DFT results

RbY2F7 (space group Cmmm)
functional: DFT (r2SCAN)
net magnetic moment μ: 0.00 μB/atom

AcAlGe (space group Imma)
functional: DFT (r2SCAN)
net magnetic moment μ: 0.00 μB/atom

hexagonal PtPd2Sc3Sm3 (space group No. 189)
functional: DFT (r2SCAN)
remark: 4f moments left out; the magnetic order is undecided
net magnetic moment μ: 0.08 μB/atom

monoclinic ZnBe3Po2Te2 (space group No. 6)
functional: r2SCAN+rVV10
net magnetic moment μ: 0.00 μB/atom

L21 GaTiNi2
functional: DFT (r2SCAN)
net magnetic moment μ: 0.00 μB/atom

tetragonal CoYC (space group No. 131)
functional: r2SCAN+rVV10
net magnetic moment μ: 0.00 μB/atom

tetragonal PtSm2BaO5 (space group No. 127)
functional: DFT (r2SCAN)
remark: 4f moments left out
net magnetic moment μ: 0.00 μB/atom

orthorhombic Pt3Ti (space group No. 59)
functional: DFT (r2SCAN)
net magnetic moment μ: 0.00 μB/atom

SrHI (space group P4/nmm)
functional: vdW-DF-cx
net magnetic moment μ: 0.00 μB/atom

orthorhombic PbRh2Th2 (space group No. 65)
functional: DFT (r2SCAN)
net magnetic moment μ: 0.00 μB/atom

AcIrGaSn2 (space group P4/nmm)
functional: DFT (r2SCAN)
net magnetic moment μ: 0.00 μB/atom

rhombohedral PtNiF6 (space group No. 148)
functional: DFT (r2SCAN)
net magnetic moment μ: 0.25 μB/atom
experiment: saturation moment per atom = 0.136 μB (LiSbF6 type, 4.2 K, magnetization vs 1/H)

monoclinic HfBiF7 (space group No. 4)
functional: DFT (r2SCAN)
net magnetic moment μ: 0.00 μB/atom

Tl3AsSe3 (space group R3m)
functional: DFT (r2SCAN)
net magnetic moment μ: 0.00 μB/atom

tetragonal GdRb5O4 (space group No. 119)
functional: DFT (r2SCAN)
remark: the magnetic order is undecided
net magnetic moment μ: 0.70 μB/atom

Nb3P4S3 (space group Im-3m)
functional: DFT (r2SCAN)
net magnetic moment μ: 0.00 μB/atom

KAlMo2O8 (space group P-3m1)
functional: DFT (r2SCAN)
net magnetic moment μ: 0.00 μB/atom

olivine-type Mg2GeSe4
functional: r2SCAN+rVV10
net magnetic moment μ: 0.00 μB/atom

ZrZn2Al (space group P4/mmm)
functional: DFT (r2SCAN)
net magnetic moment μ: 0.00 μB/atom

C15b Ni4MgLa
functional: DFT (r2SCAN)
remark: the magnetic order is undecided
net magnetic moment μ: 0.12 μB/atom

orthorhombic ordered Cs0.5Na0.5Pd2As2 (space group No. 38)
functional: DFT (r2SCAN)
net magnetic moment μ: 0.00 μB/atom

orthorhombic Ir2LaB2 (space group No. 70)
functional: DFT (r2SCAN)
net magnetic moment μ: 0.00 μB/atom

monoclinic lithium metagermanate (Li2GeO3) (space group No. 12)
functional: DFT (r2SCAN)
net magnetic moment μ: 0.00 μB/atom

SrZnOSe (space group P63mc)
functional: DFT (r2SCAN)
net magnetic moment μ: 0.00 μB/atom